Simulation summary

formula, space group, case, functional, surface energy [J/m2]
Tl2MnCl2Br4, I4/mmm, "(101) slab, 5.7 Å film", HSE06 hybrid DFT, 0.04